ordered Ge0.25Si0.75 [P-4m2, #115], Cr-for-Ge substitution, chemically ordered alloy by hybrid DFT (HSE06) -> r_min(Cr–Si), charge state q = 0 2.43 Å, magnitude of the Cr displacement from its lattice site for defect charge 0 0.05 Å, r_min(Cr–Si), charge state q = -1 2.42 Å, magnitude of the Cr displacement from its lattice site for defect charge -1 0.07 Å
zinc-blende Ge0.5Si0.5, Cr-for-Ge substitution by DD-RSH-CAM -> r_min(Cr–Si), charge state q = 0 2.45 Å, magnitude of the Cr displacement from its lattice site for defect charge 0 0.17 Å, r_min(Cr–Si), charge state q = -1 2.41 Å, magnitude of the Cr displacement from its lattice site for defect charge -1 0.10 Å